Calculated properties

Formula & Symmetry & System & Method & Result \\
\hline
MoCrSi2 & P21 & - & r2SCAN & density of states within about 0.2 eV of the Fermi level 0.818 states/eV per atom \\
CsCl-type RuSi & Pm$\bar{3}$m, cubic & - & PBEsol & density of states within about 0.2 eV of the Fermi level 0.124 states/eV per atom \\
ZrGa2-type Al$_2$Ti & - & (100) slab, thickness t = 5.9 Å & PBE & density of states within about 0.2 eV of the Fermi level 0.683 states/eV per atom \\
bcc Fe & - & (111) slab, thickness t = 5.6 Å & PBE & density of states within about 0.2 eV of the Fermi level 1.208 states/eV per atom; spin polarisation near the Fermi level -45.71 %; largest spin moment on one atom 3.041 μB \\